Computed values

| Crystal | Space group | System | Functional | Result |
|---|---|---|---|---|
| cubic RhPtAl₂ intermetallic | Fm3̄m, No. 225 | - | DFT (r2SCAN) | N(E) within ~0.2 eV of EF 0.620 states/eV per atom; Fermi velocity averaged over the Fermi surface 5.083 10⁵ m/s |
| YPd2Mg3 | P6/mmm | - | DFT (LDA) | N(E) within ~0.2 eV of EF 0.582 states/eV per atom |
| Y2W | I4/mmm | - | HSE03 | N(E) within ~0.2 eV of EF 1.357 states/eV per atom; Fermi velocity averaged over the Fermi surface 3.446 10⁵ m/s |
| In3Al2N4As | Imm2 | +0.8% biaxial strain in the (001) plane | DFT-PBEsol | N(E) within ~0.2 eV of EF 0.082 states/eV per atom; strain energy 0.716 meV atom⁻¹; ⟨σ∥⟩ (tension positive) 1.056 GPa |
| Sc4AsSb2Bi | P2/m | - | SOGGA | N(E) within ~0.2 eV of EF 0.194 states/eV per atom |
| tetragonal ZrNbSi₂As₂ | P4mm, No. 99 | - | M06-SX | N(E) within ~0.2 eV of EF 0.169 states/eV per atom |
| TiRu3 | I4/mmm | on the lattice of TiAl3 | DFT (LDA) | N(E) within ~0.2 eV of EF 1.331 states/eV per atom; Fermi velocity averaged over the Fermi surface 3.020 10⁵ m/s |
| monoclinic barium titanium aluminum oxide (BaTi₂AlO₆) | Cm, No. 8 | - | DFT-PBEsol | N(E) within ~0.2 eV of EF 0.308 states/eV per atom; spin polarisation near the Fermi level 75.97 %; maximum local spin moment 0.517 μB |